Computed values

Calculations on an O atom (bonded to 1 In, 1 Ga and 1 Zn; 2.82 Å from the defect) at an O vacancy (charge 0; the missing O was bonded to 2 In and 1 Ga; nearest metals In at 1.7 Å, Ga at 1.7 Å, In at 1.8 Å, Zn at 3.4 Å and In at 3.8 Å) in low-density a-InGaZnO4 (ρ = 4.75 g/cm³) with HSE06 on r²SCAN geometries (remark: such values missed their lab check; a learned potential made the glass) yield a ¹⁷O quadrupolar coupling constant C_Q of 5.36 MHz.